Computed values

| Compound | Space group | System | Functional | Remark | Work-function shift Δφ with respect to the clean surface [eV] |
|---|---|---|---|---|---|
| Co (cobalt metal) | Fm-3m | adsorbed C* on the (111) facet, ideal (332) stepped surface with 11.3 Å wide terraces and close-packed B steps bearing a triangular microfacet, C at the step every 7.3 Å, bound to 1 Co at the bottom of the step, 2 terrace Co and 2 Co of the step edge | DFT-PBEsol | converged only to about 0.04 eV | 0.10 |
| Cu | Fm-3m | solute Pd on the (111) surface, unreconstructed, with the B step (close-packed, with a triangular microfacet), on the vicinal (332) surface with terraces 11.7 Å wide, one Pd per 7.6 Å of step, with Pd in place of a step-edge Cu atom | DFT-PBEsol | converged only to about 0.04 eV | 0.06 |